DFT results

* beta-Si3N4 (P63/m), Mn_Si, overall spin moment 4 μB when the defect charge is -1, 5 μB when it is -2: HISS (remark: such values missed their lab check) E_rel (q = -1, from the q = -2 geometry) 0.89 eV, Huang–Rhys factor S for relaxation in charge state -1 from the geometry of charge state -2 11, effective phonon energy at charge -1, -1/-2 configuration coordinate 75 meV, E_rel (q = -2, from the q = -1 geometry) 0.91 eV, Huang–Rhys factor S for relaxation in charge state -2 from the geometry of charge state -1 12, effective phonon energy at charge -2, -1/-2 configuration coordinate 70 meV
* monoclinic HfO2 (P21/c), Re_Hf, overall spin moment 1 μB when the defect charge is +2, 2 μB when it is +1: HISS (remark: such values missed their lab check) E_rel (q = +2, from the q = +1 geometry) 1.03 eV, Huang–Rhys factor S for relaxation in charge state +2 from the geometry of charge state +1 22, effective phonon energy at charge +2, +2/+1 configuration coordinate 40 meV, E_rel (q = +1, from the q = +2 geometry) 1.10 eV, Huang–Rhys factor S for relaxation in charge state +1 from the geometry of charge state +2 24, effective phonon energy at charge +1, +2/+1 configuration coordinate 39 meV
* HfSiO4 (I41/amd), vacancy of Si, net spin 1 μB at charge -1 and 2 μB at charge -2, in a metastable form at charge -1: DFT-r2SCAN (remark: may be a broken-symmetry spin state; one charge is never the lowest (negative U); the spin is unsure; such values missed their lab check) E_rel (q = -1, from the q = -2 geometry) 0.94 eV, Huang–Rhys factor S for relaxation in charge state -1 from the geometry of charge state -2 30, effective phonon energy at charge -1, -1/-2 configuration coordinate 24 meV, E_rel (q = -2, from the q = -1 geometry) 0.96 eV, Huang–Rhys factor S for relaxation in charge state -2 from the geometry of charge state -1 29, effective phonon energy at charge -2, -1/-2 configuration coordinate 25 meV
* indium gallium zinc oxide InGaZnO4 (P2/m), O_i–H_i, ordered-cation model, N↑ − N↓ equivalent to 0 μB at q = +1 and 1 μB at q = 0, q = +1 not in its lowest-energy configuration but a metastable one: DD-r²SCAN (remark: a lower electronic state was found; one charge is never the lowest (negative U); such values missed their lab check) E_rel (q = +1, from the q = 0 geometry) 3.30 eV
* wurtzite GaN, W_i, total magnetic moment 2 μB for q = +2 and 1 μB for q = +1, metastable configuration at q = +2: HISS (remark: such values missed their lab check) E_rel (q = +2, from the q = +1 geometry) 1.39 eV, Huang–Rhys factor S for relaxation in charge state +2 from the geometry of charge state +1 56, effective phonon energy at charge +2, +2/+1 configuration coordinate 23 meV, E_rel (q = +1, from the q = +2 geometry) 0.84 eV, Huang–Rhys factor S for relaxation in charge state +1 from the geometry of charge state +2 36, effective phonon energy at charge +1, +2/+1 configuration coordinate 20 meV
* 4H-SiC (P63mc), Ir_Si, at the h site of Si, total magnetic moment 0 μ_B for q = +1 and 1 μ_B for q = 0: DFT-HSE06 (remark: such values missed their lab check) E_rel (q = +1, from the q = 0 geometry) 0.30 eV, Huang–Rhys factor S for relaxation in charge state +1 from the geometry of charge state 0 4.3, effective phonon energy at charge +1, +1/0 configuration coordinate 60 meV, E_rel (q = 0, from the q = +1 geometry) 0.30 eV, Huang–Rhys factor S for relaxation in charge state 0 from the geometry of charge state +1 4.3, effective phonon energy at charge 0, +1/0 configuration coordinate 61 meV
* A-La2O3, Zr_La, total magnetic moment 0 μB for q = +1 and 1 μB for q = 0, metastable configuration at q = +1: DD-r²SCAN (remark: such values missed their lab check) E_rel (q = +1, from the q = 0 geometry) 1.19 eV, Huang–Rhys factor S for relaxation in charge state +1 from the geometry of charge state 0 34, effective phonon energy at charge +1, +1/0 configuration coordinate 31 meV, effective phonon energy at charge 0, +1/0 configuration coordinate 29 meV
* sapphire (Al2O3), Co_i, overall spin moment 0 μB when the defect charge is -1, 1 μB when it is -2: DFT-r2SCAN (remark: a lower electronic state was found; one charge would lose its carrier to a band; such values missed their lab check) E_rel (q = -1, from the q = -2 geometry) 3.35 eV